DFT results

With r2SCAN, we obtain for SmMo6Se8 (R-3) an energy of formation of -0.85 eV/atom.
Calculations on BaScSe3 (C2/m) with r²SCAN+rVV10 yield an energy of formation of -1.87 eV/atom.
With r2SCAN, we obtain for BaCu2CdF8 (I422) an energy of formation of -2.58 eV/atom.
With r2SCAN, we obtain for Mg13Ga2 (P-1) an energy of formation of -0.01 eV/atom.
Calculations on C16H12N2O (P-1) with r²SCAN+rVV10 yield an energy of formation of 0.09 eV/atom.
With r2SCAN, we obtain for In₆PdMg₅ (Immm, No. 71) an energy of formation of -0.18 eV/atom.
Calculations on Au(NO2)(NO3)4 (P21/c) with r²SCAN+rVV10 yield an energy of formation of -0.24 eV/atom.
Calculations on NpLi₂O₃ (Cmmm, No. 65) with r2SCAN yield an energy of formation of -2.79 eV/atom.
With r²SCAN+U, we obtain for IrNiSr₂O₆ (P2₁/c, No. 14) an energy of formation of -2.01 eV/atom.
Calculations on NaBi₃O₁₀As₂ (P1, No. 1) with r2SCAN yield an energy of formation of -1.49 eV/atom.
Calculations on IrV₂Ta (P4₂/mmc, No. 131) with r2SCAN yield an energy of formation of -0.47 eV/atom.
With r²SCAN+rVV10, we obtain for AuRb₃HCl (P2₁/m, No. 11) an energy of formation of -0.88 eV/atom.
Calculations on TbDyAg2S4 (Cmm2) with r2SCAN yield an energy of formation of -1.57 eV/atom.
Calculations on Y2Te3 (P21/m) with r²SCAN+rVV10 yield an energy of formation of -1.64 eV/atom.
With r2SCAN, we obtain for Ni₂YLa₃ (C2/m, No. 12) an energy of formation of -0.21 eV/atom.
With r²SCAN+rVV10, we obtain for TcPbNa₂Cl₈ (P2/m, No. 10) an energy of formation of -1.47 eV/atom.
With r²SCAN+rVV10, we obtain for PuThK₂Se₄ (P2/m, No. 10) an energy of formation of -1.84 eV/atom.
Calculations on MoMnRh2 (I4/mmm) with r2SCAN yield an energy of formation of -0.24 eV/atom.
With r2SCAN, we obtain for Al₃CuSc₆ (P2₁/m, No. 11) an energy of formation of -0.33 eV/atom.
With r²SCAN+rVV10, we obtain for Tl₃K₆Cl₁₄ (P3, No. 143) an energy of formation of -1.66 eV/atom.
With r2SCAN, we obtain for Gd₃B₂O₆F₃ (C2/c, No. 15) an energy of formation of -3.61 eV/atom.
Calculations on CaLaNi17 (R3m) with r2SCAN yield an energy of formation of -0.08 eV/atom.
With r2SCAN, we obtain for Mn₂WV₆ (C2/m, No. 12) an energy of formation of -0.06 eV/atom.
With r2SCAN, we obtain for Sc3Ni2CuZn3 (P-62m) an energy of formation of -0.42 eV/atom.
With r2SCAN, we obtain for ZnNi₄Ti₃ (R-3m, No. 166) an energy of formation of -0.38 eV/atom.
Calculations on K2LuIO6 (Fm-3m) with r2SCAN yield an energy of formation of -1.87 eV/atom.
With r2SCAN, we obtain for PdNi₅Co₂ (Pbam, No. 55) an energy of formation of 0.04 eV/atom.
Calculations on Pd₅Co₃ (P4/mmm, No. 123) with r2SCAN yield an energy of formation of 0.00 eV/atom.
With r²SCAN+rVV10, we obtain for SnFr₂TeS₂ (C2/m, No. 12) an energy of formation of -1.02 eV/atom.
With r²SCAN+rVV10, we obtain for Eu₂KCsI₆ (Amm2, No. 38) an energy of formation of -1.78 eV/atom.
With r2SCAN, we obtain for TiK₂Si₆O₁₅ (P2₁, No. 4) an energy of formation of -2.99 eV/atom.
With r2SCAN, we obtain for In₄ZnRh₅ (P4/mmm, No. 123) an energy of formation of -0.52 eV/atom.